1. intermetallic Ni3InGa2 (P6/mmm, No. 191), H(i): DFT (r2SCAN) (remark: in a cell of 12 atoms) binding energy of one added H atom -0.44 eV, volume that one added H atom takes up 2.1 Å³
2. Ca3Al2As2Se2 (R-3m), neutral Se vacancy: r2SCAN+rVV10 change of the net moment by a vacancy 0.00 μB
3. intermetallic Zr2Pt7Au (C2/m, No. 12): DFT (r2SCAN) volume 16.3 Å³/atom
4. Na2Ba2O6 (C2/m, No. 12): DFT (r2SCAN) magnetic moment 0.00 μB/atom